CaMg2Rh [Pnma]; HSE; DOS near E_F (about ±0.4 eV) 0.401 states/eV per atom
(100) Sr4BiTe2Br surface [I4/mmm], 13.2 Å slab; r²SCAN; electron affinity (EA) 2.3 eV
WMo2SSe5 [Cm]; r2SCAN+rVV10; mean bond length at the Se site for 3-fold coordination 2.530 Å
Ti3GaAl2, slab cut parallel to the (100) plane, thickness ≈ 8 Å, indexed as {112} in the underlying tetragonal cell, Sn substituted for the outermost Al; WC+SOC; work function φ 4.1 eV
Pd2AgCuIn [R3m], neutral Ag on the In site (Ag_In), 35-atom cell, chemical potentials of the pure elements; optPBE-vdW (remark: doubtful: it includes the strain energy of another functional's geometry); formation enthalpy -0.6 eV
hexagonal ZrO [P-62m]; GGA-PBEsol (remark: doubtful: the average over energy may be far from the value at the Fermi level itself, and can even change the other way); DOS near E_F (about ±0.4 eV) 0.104 states/eV per atom
Ti4MoNi [P4/mmm]; r²SCAN; DOS near E_F (about ±0.2 eV) 1.387 states/eV per atom
SrRuGe3 [P63/mmc]; HSE (remark: doubtful: the average over energy may be far from the value at the Fermi level itself, and can even change the other way); DOS near E_F (about ±0.4 eV) 0.235 states/eV per atom
Rh2ZnIn2 [P4/mbm], neutral Zn on the In site (Zn_In), supercell of 30 atoms; r2SCAN+rVV10+SOC; DOS near E_F (about ±0.4 eV) 0.370 states/eV per atom
Rb2Mg3GeP4 [C222]; DD-RSH-CAM; calculated largest spacing between adjacent energy levels near the Fermi level 1.990 eV; calculated highest occupied to lowest unoccupied eigenvalue gap 1.990 eV
ZrAgCu [P-6m2], neutral Zr vacancy, 36-atom cell; HSE; DOS near E_F (about ±0.4 eV) 0.565 states/eV per atom
TaRhNi2 [Amm2]; N12; DOS near E_F (about ±0.4 eV) 0.483 states/eV per atom
(110) Zr2Ni2GeSb surface [I-42d], 6.3 Å slab; r²SCAN; work function φ 4.1 eV
PdAu2Al6 [Immm]; r²SCAN; DOS near E_F (about ±0.2 eV) 0.311 states/eV per atom
Mg2HfTiP4 [P-1]; HSE; calculated electronic band gap 0.0 eV
Bi4Sb2S2Te7 [P1], nanosheet, 1-layer; PET-OMat-S+D3(BJ) (machine-learned potential); formation energy from the elements -0.2 eV atom⁻¹